DFT results

r²SCAN+rVV10, from the optical spectrum run on InTiS2 [R-3m] finished: plasma energy of the free electrons = 4.57 eV
r²SCAN, from the optical spectrum run on LiSn2As2 [R-3m] finished: plasma energy of the free electrons = 3.30 eV
r²SCAN, from the optical spectrum run on PtCd3 [P4/mmm] finished: plasma energy of the free electrons = 8.09 eV
r²SCAN, from the optical spectrum run on CaCdIn6 [Fm-3m] finished: plasma energy of the free electrons = 7.55 eV
r²SCAN, from the optical spectrum run on LiMg4Au5Ge5 [Imm2] finished: plasma energy of the free electrons = 5.98 eV
r²SCAN+rVV10, from the optical spectrum run on Zn3F7 [Cmmm] finished: plasma energy of the free electrons = 2.29 eV
r²SCAN, from the optical spectrum run on CsCl-type TiRu finished: plasma energy of the free electrons = 4.73 eV
PBEsol, from the optical spectrum run on LiPtSb [F-43m], wavelength: 633, thickness: 10 finished: plasma energy of the free electrons = 7.04 eV
r²SCAN, from the optical spectrum run on NaZr2CO2 [P-3m1], wavelength: 633, thickness: 10 finished: plasma energy of the free electrons = 4.33 eV
r²SCAN, from the optical spectrum run on TiWC2 [P6_3/mmc], wavelength: 633, thickness: 10 finished: plasma energy of the free electrons = 1.91 eV
r²SCAN, from the optical spectrum run on full-Heusler MgPd2Sb finished: plasma energy of the free electrons = 5.83 eV
r²SCAN, from the optical spectrum run on Sc2Zr3S7 [C2/m] finished: plasma energy of the free electrons = 4.20 eV
r²SCAN+rVV10, from the optical spectrum run on NaIn2S3 [P-3m1] finished: plasma energy of the free electrons = 3.67 eV
r²SCAN, from the optical spectrum run on Mg3NiZnSn3 [Cm] finished: plasma energy of the free electrons = 5.00 eV
r²SCAN+rVV10, from the optical spectrum run on K2BH4 [P3m1] finished: plasma energy of the free electrons = 2.33 eV
r²SCAN+rVV10, from the optical spectrum run on HgNbS2 [Pmc21] finished: plasma energy of the free electrons = 3.14 eV